Simulation summary

Y4SbS3 (Cmmm, No. 65) was studied in r²SCAN, where its rigidity modulus equals 51.2 GPa, its modulus of elasticity equals 128 GPa, its Poisson's coefficient ν equals 0.25, its theoretical density equals 5.11 g cm⁻³, its bulk modulus (K) equals 86.8 GPa and its universal anisotropy index A^U equals 1.3. Within r2SCAN shifted to the HSE06 gap, lithium metaniobate (Pbcm, No. 57) is found to have an optical absorption edge at 1 μm⁻¹ (direct transitions only) of 4.48 eV, a calculated absorption threshold measured from the band-gap energy of 0.16 eV, an optical absorption edge at 10 μm⁻¹ (direct transitions only) of 4.68 eV, an absorption coefficient at 589 nm from direct transitions of 0.00 per μm and a η_max of an ideal 0.5 μm thick solar cell (direct transitions only) of 0.0 %.